ZnCd₃STe₃ (Amm2, No. 38), neutral Te-site vacancy (V_Te) (next to 3 Cd and 1 Zn), relative to the pure elements, supercell of 32 atoms by PET-OMat-S (machine-learned potential) -> formation enthalpy 1.6 eV
NiMnSe₃S (Cm, No. 8) by GAM -> magnetization M 0.5 μ_B/atom
V₂TaZrGe₂ (P4mm, No. 99), Hf substituting for Zr (Hf_Zr), sublattice concentration 1/4 by DFT-r2SCAN -> energy of substitution 0.1 eV
Mo4S2SeTe5 (P3m1), neutral Mo vacancy (site 1 of 4), 36-atom cell, from the pure elements by r2SCAN+rVV10 -> formation enthalpy 3.7 eV
SnAg₃Ba (I4mm, No. 107), Zn substituting for Ag (Zn_Ag) (5-fold site), sublattice concentration 1/15 by DFT-r2SCAN (remark: doubtful: the average over energy may be far from the value at the Fermi level itself, and can even change the other way) -> average DOS within approximately ±0.4 eV of the Fermi level 0.393 states/eV per atom
Zn₃MgSe₃Te (P3m1, No. 156), neutral Te antisite on the Se site (Te_Se) (next to 1 Mg and 3 Zn), relative to the pure elements, supercell of 32 atoms by DFT-r2SCAN -> formation enthalpy 0.6 eV
MoSi2 (Pnma) by BLYP -> average DOS within approximately ±0.4 eV of the Fermi level 0.112 states/eV per atom
AlYSi (I4₁md, No. 109) by PET-MAD-S 1.6 (machine-learned potential) -> heat of formation -0.7 eV per atom
Ga₂MnSrGe (P2/m, No. 10), Si substituting for Ga (Si_Ga), sublattice concentration 1/12 by DFT (LDA) -> average DOS within approximately ±0.4 eV of the Fermi level 0.573 states/eV per atom, spin polarization P close to the Fermi level 16.55 %, M_tot per cell 2.786 Bohr magnetons, maximum atom-resolved spin moment 1.453 Bohr magnetons
V2Rh3 (Immm) by HISS -> average DOS within approximately ±0.2 eV of the Fermi level 0.614 states/eV per atom
Fe₃Mn₁₃ (Amm2, No. 38) by DFT-r2SCAN (remark: doubtful) -> spin polarization P close to the Fermi level -32.49 %, maximum atom-resolved spin moment 3.932 Bohr magnetons
TiSiO₄(100) (P4̄2₁m, No. 113), 6.6 Å thick film by PBEsol+DMFT -> long-time d-shell moment in the paramagnet (maximum over sites) 0.000 Bohr magnetons, largest instantaneous d-shell magnetic moment 1.183 Bohr magnetons